Hf2ZrAlN (Cmcm) | r2SCAN | magnitude of e²qQ/h at the Zr site 55.4 MHz | highest NQR transition frequency for Zr 16.3 MHz | principal component of the electric field gradient at the aluminum site 2.74 ×10²¹ V/m² | η$_Q$(Al) 0.50 | magnitude of e²qQ/h at the Al site 9.72 MHz | highest NQR transition frequency for Al 2.79 MHz